We ran PET-OMat-S (machine-learned potential) on a L12 Ni3Ge(311) slab [Pm-3m] (4.3 Å thick film) and found that its surface energy is 1.84 J/m².
When a CuNb2O6(100) slab [P-1] (10.9 Å thick film) is calculated with r2SCAN+D3(BJ) (remark: not the ground state; doubtful: it includes the strain energy of another functional's geometry), the surface energy is 0.98 J/m².
When a Pt4Ag(100) slab [C2/m] (12.2 Å thick film) is calculated with EAM (force field), the surface energy is 2.17 J/m².
We ran DFT-LDA on the (0001) surface of NbW2 [P-3m1] (11.0 Å film) (remark: doubtful: it includes the strain energy of another functional's geometry) and found that its surface energy is 3.41 J/m².
When a CaYRh2(110) slab [P4/mmm] (4.8 Å thick film) is calculated with HSE06 hybrid DFT (remark: doubtful: it includes the strain energy of another functional's geometry), the surface energy is 1.09 J/m².
We ran PET-MAD-S 1.6 (machine-learned potential) on an alpha-Mg2C3(001) slab (5.6 Å thick film) and found that its surface energy is 1.14 J/m².
We ran rVV10 on the (11-20) surface of InSn [P-6m2] (4.9 Å film) (remark: doubtful: it includes the strain energy of another functional's geometry) and found that its surface energy is 0.44 J/m².
We ran DFT (PBEsol) on a Sc2ZrIn(100) slab [I4/mmm] (8.8 Å thick film) and found that its surface energy is 1.52 J/m².